{"compound": "gas-phase reaction SiCl3OC(CH3)(CHC(CH3)(O)) → SiCl3OC(CH3)(CHCO) + CH3", "method": "a collision-limit estimate on ωB97M-V//PBE0-D3(BJ) with Lindemann falloff", "remark": "not checked against measurements", "decadic logarithm of the maximum rate coefficient in s⁻¹ at 300 °C in 100 Pa of N2": -14.5}
{"compound": "gas-phase reaction CF3CHO → CF3CO + H", "method": "a collision-limit estimate on r²SCAN-D4//PBE0-D3(BJ) with Lindemann falloff", "remark": "not checked against measurements", "decadic logarithm of the maximum rate coefficient in s⁻¹ at 300 °C in 100 Pa of N2": -16.7}